## Sn₂KRbO₃ (space group R3̄m)
SCAN results
ΔHf: -1.61 eV atom⁻¹

## ordered In₀.₄Ga₀.₆As₀.₆Sb₀.₄ (space group Cm)
PBE+D2 results
remark: doubtful: it includes the strain energy of another functional's geometry
ΔHf: -0.07 eV atom⁻¹

## MnS (space group Fm-3m)
GGA-PBE results
remark: not the ground state; doubtful: it includes the strain energy of another functional's geometry
ΔHf: -0.43 eV atom⁻¹
measured: MnS (alabandite, Fm-3m): formation enthalpy -51.15 kcal/mol (298 K)

## Fe₄CrB₂Si (space group I4/mcm)
GGA-PBEsol results
ΔHf: -0.39 eV atom⁻¹

## ordered SnS₁.₄Se₀.₆ (space group Cm)
PET-OMAD-S+D3(BJ) (machine-learned potential) results
ΔHf: -0.52 eV atom⁻¹

## ordered Sc₀.₂₅In₀.₅Al₀.₁₂₅Ga₀.₁₂₅N (space group Amm2)
revPBE results
remark: doubtful: it includes the strain energy of another functional's geometry
ΔHf: -0.20 eV atom⁻¹

## GeSSe (space group P21/m), sheet, 1 layer
vdW-DF-cx results
remark: doubtful: it includes the strain energy of another functional's geometry
ΔHf: -0.19 eV atom⁻¹

## MoPI (space group P6₃mc), freestanding sheet, 1 layer
PBE+D3(BJ) results
ΔHf: 0.11 eV atom⁻¹